Lu-Ni-Ga-Al compound LuNi₄Ga₂Al (#166) | hybrid DFT (HSE06) | density of states within about 0.2 eV of the Fermi level 0.335 states/eV per atom
AsOF (#9), (100) biaxial strain, ε = +1% | r2SCAN+D3(BJ) | calculated smallest direct gap 4.747 eV
MgAu5Zn2 (I4/mmm) | PET-MAD-S 1.6 (machine-learned potential) | bulk modulus 108 GPa
alpha-bismuth ferrite | DFT (r2SCAN) | electron effective mass 3.77 electron masses
Ba-In compound Ba₅In (#123) | hybrid DFT (HSE06) (remark: doubtful: it includes the strain energy of another functional's geometry) | formation energy -0.16 eV per atom
PbTe (P63/mmc), +2% uniaxial strain along [0001] | hybrid DFT (HSE06) | mean transverse strain -0.740 %
U-V compound UV₂ (#227), uniaxial strain ε = +1.5% along [001] | HISS | volume 15.7 Å³ per atom
W-Mo compound W₂Mo (#63), (001) biaxial strain, ε = +0.8% | EAM (force field) | energy relative to the unstrained cell 3.210 meV/atom | mean in-plane stress, positive in tension 3.984 GPa
PbVS3 (Cmc21) | HSE03 | calculated band gap 1.24 eV
scandium rhodium platinum boride ScRh₂PtB (#123) | DFT (r2SCAN) | volume 14.1 Å³ per atom
titanium hafnium carbide Ti₃HfC₄ (#65), (001) biaxial strain, ε = -1% | TM | density of states within about 0.2 eV of the Fermi level 0.145 states/eV per atom | energy relative to the unstrained cell 3.956 meV/atom | mean in-plane stress, positive in tension -5.746 GPa
Pt-Pd-Ni compound Pt₂Pd₃Ni₃ (#47), using the Fe₂Pd₃Ni₃ cell parameters | SevenNet-l3i5 (machine-learned potential) | bulk modulus 291 GPa
Mn₂Fe₄SiGe (#123) | MS0 | magnetic moment 0.75 μB per atom
Fe-Co-Ga compound FeCo₄Ga₃ (#166) | DFT (r2SCAN) | density of states within about 0.2 eV of the Fermi level 0.453 states/eV per atom | spin polarisation near the Fermi level 8.68 % | largest spin moment on one atom 2.954 μB
hafnium tin carbide Hf₄SnC₃ (#194) | hybrid DFT (HSE06) | calculated band gap 0.00 eV
calcium lanthanum hafnium oxide CaLa₂HfO₆ (#148) | DFT (r2SCAN) | onset of strong absorption (10 per μm) 5.285 eV | reflectance at 589 nm 12.68 % | refractive index at 589 nm 2.106 | extinction coefficient at 589 nm 0.000 | refractive index at 193 nm 2.509 | extinction coefficient at 193 nm 1.014